First-principles data

* one Mo adatom on the W(110) surface biaxially compressed by 1.5%: r2SCAN+rVV10 nearest-neighbor W distance at the lowest-energy site 2.45 Å, vertical distance above the outermost atom of the clean surface, at the minimum-energy site 1.87 Å, Bader charge at the lowest-energy site -0.07 e, absolute value of the Hirshfeld-projected spin moment on the adatom, most stable site 0.00 μB